formula, system, functional, remark, F-F distance at the transition state (a bond that the reaction breaks) [Å]
H-terminated Si(110) (one H per surface Si atom), "etch step F2(g) → F (on the site's neighbour Si) + F (on the site's own Si), with the surface's Si-Si parted (the first reaction of F2 near the Si-Si back bond of (*Si)(*SiH)SiF2; once the site has reacted with 1 HF), lateral cell size: 1.25 nm²", r²SCAN+rVV10, the saddle may be that of another motion, 1.40